Computed values

aluminum chloride (AlCl₃), freestanding sheet by GGA-PBEsol => IP 7.88 eV
InAs, (110) film, about 9 Å thick, with N for the outermost As by GGA-PBEsol => conduction band minimum below the vacuum level 4.70 eV
monoclinic Nb₂AsP (Pc, no. 7), (010) slab, film thickness 9.6 Å by r²SCAN => conduction band minimum below the vacuum level 3.90 eV
BaTaSbO6 (P312) by GGA-PBEsol => Debye temperature from elastic wave velocities 329.2 K
tetragonal magnesium cadmium oxide (MgCdO₂) (P4/mmm, no. 123) by DFT-LDA => calculated E_gap 0.30 eV
orthorhombic molybdenum platinum silicide (MoPt₂Si₃) (Pmc2₁, no. 26), Ga_Si (next to 1 Mo, 5 Pt and 2 Si), 1/12 substitution by GGA-PBEsol => lattice parameter along the a axis 3.484 Å, b-axis length 9.185 Å, c 5.475 Å, average of the 8 shortest interatomic distances from the doping site 2.624 Å, lattice volume change on a per-atom basis 0.508 %
tetragonal BaSrTiSnO₆ (I-4, no. 82), Sb_Ti, 1/4 substitution by GGA-PBEsol => lattice parameter along the a axis 5.699 Å, c 8.145 Å, average of the 6 shortest interatomic distances from the doping site 2.049 Å, lattice volume change on a per-atom basis 2.358 %
intermetallic WMo₂, slab cut parallel to the (110) plane, ca. 9 Å thick, outermost molybdenum exchanged for tantalum by DFT-LDA => DOS near E_F (about ±0.2 eV) 0.763 states/eV per atom
monoclinic GeSiO₄ (P2₁, no. 4) by HSE06@PBE => calculated minimum vertical band gap 6.226 eV
PbTe, sheet by GGA-PBE => conduction band minimum below the vacuum level 3.35 eV
monoclinic GaAl₃PSb₂As (Pm, no. 6) by PBE0 => calculated E_gap 1.60 eV
tetragonal cobalt gallium oxide (CoGa₂O₄) (I4₁/amd, no. 141), Sb_Co, 1/4 substitution by GGA-PBEsol (remark: doubtful: the moment doesn't fit the electron count, so bands are partly filled on this k-mesh) => total spin magnetic moment of the cell 2.343 μ_B, largest atomic spin magnetic moment 2.413 μ_B
B1 CdO, Vac_O (q = 0), 32-atom host supercell, Cd-rich regime by GGA-PBE (remark: doubtful) => formation enthalpy 0.53 eV
trigonal Ba₂SrHfTi₂O₉ (P3m1, no. 156) by HSE03 => calculated largest gap near E_F 3.401 eV, calculated HOMO-LUMO energy gap ΔE_HL 3.401 eV
wurtzite AlN (P63mc), O substituting for N, 5.56% O by GGA-PBEsol => lattice parameter along the a axis 3.118 Å, c 5.014 Å, average of the 4 shortest interatomic distances from the doping site 1.948 Å, lattice volume change on a per-atom basis 0.881 %
NbCrAlC (P-6m2), (11-20) surface, 7.4 Å film by r²SCAN (remark: doubtful: it includes the strain energy of another functional's geometry) => surface energy γ 2.31 J/m²
chalcopyrite NaPN2 (I-42d), (110) surface, 7.0 Å film by GGA-PBEsol => surface energy γ 1.52 J/m²
monoclinic GeSnO₄ (P2₁/c, no. 14) by GGA-PBEsol (remark: doubtful: it includes the strain energy of another functional's geometry) => E_form -1.76 eV per atom
ZnO (F-43m), (110) surface, 11.3 Å film by TPSS => IP 5.83 eV; vs expt.: ZnO (P63mc): ionisation energy 7.47 eV (valence band maximum relative to vacuum)
orthorhombic vanadium niobium oxide (VNbO₄) (F222, no. 22) by GGA-PBEsol => DOS near E_F (about ±0.4 eV) 0.525 states/eV per atom, spin polarization near the Fermi level 86.91 %, largest atomic spin magnetic moment 1.643 μ_B
orthorhombic intermetallic Ta₄V (Fmmm, no. 69), (010) slab, film thickness 4.6 Å by GGA-PBEsol => ⟨d_NN⟩ 2.647 Å, vertical distance between the film's topmost and bottommost nuclei 2.181 Å, minimum nearest-neighbour distance 2.401 Å
orthorhombic ruthenium cobalt nickel germanide (RuCoNiGe₆) (Imm2, no. 44), (110) slab, film thickness 6.6 Å by r²SCAN+rVV10 (remark: doubtful: it includes the strain energy of another functional's geometry) => surface energy γ 1.07 J/m²
Ga2SeS (R3m), sheet, 1 layer by DFT-LDA (remark: doubtful) => IP 6.26 eV
NaLi2Ga3S3Se3 (P31m) by PBE0 (remark: doubtful: it includes the strain energy of another functional's geometry) => energy of mixing ΔE_mix (reference states: LiGaSSe and NaGaSSe, both in space group P3m1) 12.99 meV per atom
Ta2W2Mo2As5P (Cm) by DFT-LDA => DOS near E_F (about ±0.4 eV) 0.452 states/eV per atom, energy of mixing ΔE_mix (reference states: TaWMoP₃ and TaWMoAs₃, both in space group Amm2) 9.124 meV per atom
CuAu-ordered Ga2AsSb (P-4m2), Be substituting for Ga, 1 in 16 by GGA-PBEsol (remark: doubtful) => substitution energy E_sub 0.45 eV
TaMoSe4 (P-6m2), As substituting for Se (next to 3 Ta), 1 in 16 by r²SCAN+D3(BJ)-ATM+SOC => DOS near E_F (about ±0.4 eV) 0.345 states/eV per atom
MnGe (P213), (001) surface, 4.7 Å film by GGA-PBEsol => surface energy γ 1.56 J/m²
orthorhombic lead cadmium sulfide (PbCd₂S₃) (Imm2, no. 44), (100) slab, film thickness 4.2 Å by GGA-PBEsol => calculated E_gap 2.45 eV
rhombohedral Si₂CGe (R3m, no. 160) by GFN1-xTB (tight binding) => DOS near E_F (about ±0.4 eV) 0.141 states/eV per atom
tetragonal strontium gold selenide (SrAu₂Se₄) (I4₁/a, no. 88), Se_Au (q = 0), 28-site supercell by DFT-LDA => calculated largest gap near E_F 0.378 eV, calculated HOMO-LUMO energy gap ΔE_HL 0.000 eV
orthorhombic lithium chromium oxide (Li₃CrO₄) (Pmn2₁, no. 31), Vac_Li (q = 0) (site 2 of 2), 32-atom host supercell, chemical potentials taken from the elemental phases by r²SCAN (remark: doubtful: it includes the strain energy of another functional's geometry) => formation enthalpy 3.17 eV